First-principles data

With r2SCAN-D4//ωB97X-D3(BJ), we obtain for the gas-phase dissociative ionization e⁻ + InMe(Me-amd) → InMe + Me-amd⁺ (rearranged) + 2 e⁻ (Me-amd: N,N'-dimethylacetamidinato) (remark: not checked against measurements) a thermochemical threshold energy at 0 K of 10.23 eV. With ωB97M-V//ωB97X-D3(BJ), we obtain for the gas-phase dissociative ionization e⁻ + MeC≡CMe → CH3CCCH2⁺ + H + 2 e⁻ (parent molecule: 2-butyne) a thermochemical threshold energy at 0 K of 11.62 eV. With HSE06 (partly with r2SCAN force constants) + T-matrix and Boltzmann transport, we obtain for a vanadium substitutional in Ge (defect charge -1, spin moment 2 μB, phonon-electron scattering not included) (remark: the same calculation in r2SCAN missed its lab check on dopants that give free carriers; leaves out scattering by the defect's spin or reorientation; from a small supercell, whose images affect the defect strongly) a lattice thermal conductivity at 300 K (1e17 defects/cm³) of 66.4 W/(m K), a lattice thermal conductivity at 300 K (1e18 defects/cm³) of 65.6 W/(m K), a lattice thermal conductivity at 300 K (1e19 defects/cm³) of 59.5 W/(m K), a lattice thermal conductivity at 300 K (1e20 defects/cm³) of 40.3 W/(m K) and a lattice thermal conductivity at 300 K (1e21 defects/cm³) of 17.3 W/(m K). Calculations on RuO4 adsorbed on amorphous Si3N4 surface with 4.3 NH2 nm⁻² and 4.3 NH nm⁻² (lateral cell area: 1.16 nm²) with r2SCAN+rVV10 (remark: an electron probably moves on adsorption; its electronic state is in doubt; one patch of a glass that a learned potential made; the slab has a lower form) yield a change in the cell's dipole moment on adsorption (positive if its positive end points outward) of -0.74 e Å, a zero-point correction to the adsorption energy of 0.08 eV and a harmonic entropy of adsorption (250 °C, 1 bar) of -187 J/(mol K). Calculations on In-site Se in free-standing InSe single layer with HSE (remark: not checked against measurements) yield a formation energy when neutral (from solid Se and solid In) of 2.73 eV, a formation energy when neutral (In-rich) of 4.03 eV and a formation energy when neutral (Se-rich) of 1.44 eV. With rev-vdW-DF2//r2SCAN+rVV10, we obtain for MoCl5 adsorbed on a full inhibitor layer of bis(dimethylamino)dimethylsilane (bound by SiMe2(NMe2)2 + 2 H* → SiC4H13N* + C2H7N; 2.0 per nm²), less one molecule per cell, on amorphous WO3 with 4.1 OH/nm² (model of the native oxide on W) (lateral cell area: 1.46 nm²) (remark: not checked against measurements; one patch of a glass that a learned potential made) a molecular adsorption energy (negative if bound) of -1.60 eV. Calculations on OH⁻-mediated Si–O cleavage of SiF3-OGe(OH)3, a cluster model of oxidized SiGe, in aqueous solution (3 added explicit waters, c(etchant) = 1 mol/L, along the associative path) with PBE0-D3(BJ)/SMD//B3LYP-D4 (remark: this method missed its lab check) yield a Gibbs energy of the third intermediate relative to the separated reactants (adduct, 25 °C) of -31.0 kJ/mol and a Gibbs energy of the product complex relative to the separated reactants (25 °C) of -74.0 kJ/mol. Calculations on the aluminum–cadmium neutral-atom pair in isolation (pair energy minus the sum of the isolated-atom energies, lowest state found) with scalar-relativistic CCSD(T) (remark: not checked against measurements) yield an interaction energy (1.8 Å apart) of 4.590 eV, an interaction energy (2 Å apart) of 2.010 eV, an interaction energy (2.2 Å apart) of 0.718 eV, an interaction energy (2.4 Å apart) of 0.107 eV and an interaction energy (2.6 Å apart) of -0.148 eV. Calculations on the transition state of the gas-phase reaction Ru(cyclo[CHCHCHCHN])(EtCp) + SiH(NH2)3 → RuH(cyclo[CHCHCHCHN]) + Si(NH2)3(cyclo[C(CH2CH3)CHCHCHCH]) (singlet path; second reactant: a molecular model of a hydride on nitride; surface modeled: silicon nitride) with ωB97X-D3(BJ) (remark: another of the model's groups binds in the highest saddle, which may lie too low) yield a Ru-C distance (breaking bond) of 2.29 Å, a Ru-C Mayer bond order (breaking bond) of 0.73, a Si-H distance (breaking bond) of 1.70 Å, a Si-H Mayer bond order (breaking bond) of 0.45, a Ru-H distance (forming bond) of 1.67 Å and a Ru-H Mayer bond order (forming bond) of 0.49. Calculations on the Ge_Si-Cr_i complex in Si (charge +1, spin 5/2, about C2v symmetry, nucleus: Cr with 9 Si at 2.47 to 2.76 Å and 1 Ge at 2.78 Å, part of the defect and with the most spin) with HSE (remark: transition-metal guests' couplings missed their lab check; the orbital term is left out, and may be large) yield an isotropic ⁵³Cr hyperfine coupling a of 17.9 MHz and an axial ⁵³Cr hyperfine coupling b (A∥ = a + 2b) of -0.08 MHz. Calculations on the reaction CH2CHCH(CH2)O* → CH2CHCHCH2* + O* on Mo(110) with optB88-vdW//rev-vdW-DF2 (remark: not checked against measurements) yield a reaction energy (each species adsorbed separately) of -1.87 eV. With rev-vdW-DF2//r2SCAN+rVV10, we obtain for the removal of one surface atom as Cu(g) on Cu(110) surface carrying 16.7 adsorbed oxygen atoms per nm², with no termination before adsorption (lateral cell area of 0.72 nm²) (remark: not checked against measurements; a rebuilt layer, which a real surface needn't reach; an upper bound; r2SCAN+rVV10's magnetism here may be an artefact) a removal energy (at the easiest site found, with any ligands taken from the surface) of 3.93 eV. With r2SCAN ΔSCF, we obtain for the N_C-Si_C complex in C (Fd-3m, cubic) (charge +1, atom: Si with 1 N at 1.72 Å and 3 C at 1.72 Å, part of the defect) (remark: such values missed their lab check; the frozen core may make Si's shifts 10 to 20% too large) a core-level Si 2p binding-energy shift (relative to Si on C's site at charge 0) of 1.93 eV, an initial-state part of the Si 2p shift (relative to Si on C's site at charge 0) of 1.86 eV and a final-state (screening) part of the Si 2p shift (relative to Si on C's site at charge 0) of 0.07 eV. Calculations on the gas-phase dissociative electron attachment e⁻ + AlH(OEt) → Al(OEt) + H⁻ with B2GP-PLYP-D3(BJ)//ωB97X-D3(BJ) (remark: not checked against measurements) yield a thermochemical threshold energy at 0 K of 0.91 eV. With r2SCAN-D4//ωB97X-D3(BJ), we obtain for the gas-phase dissociation CF3CH=CHF → CF3 + CHF=CH (parent molecule: (E)-1,3,3,3-tetrafluoropropene) (remark: not checked against measurements) a bond dissociation energy at 0 K of 4.43 eV. With rev-vdW-DF2, we obtain for substitutional Pt at the Ru site 1.3 Å below the Al-terminated RuAl(100) surface a height of Pt above the clean surface's top atoms of -1.29 Å, a displacement of Pt from the lattice site of 0.04 Å, a distance from Pt to the nearest Al of 2.56 Å, a distance from Pt to the nearest Ru of 2.95 Å, a Bader charge of Pt of -2.36 e and a largest displacement of a host atom of 0.08 Å.